{"compound": "C dangling bond (backed by three Si, a C adatom over a second-layer C) with added F near the interface of SiO2 on the polar faces of 4H-SiC (model 2)", "system": "0.4 Å into the a-SiO₂ from interface 1, (0001) Si face of 4H-SiC in contact with SiO₂", "method": "HISS", "remark": "one site in one model; shallow levels aren't counted; a lower structure may be missing", "charge state of lowest formation energy for EF from Ev to Ec of 4H-SiC [e]": 0.00}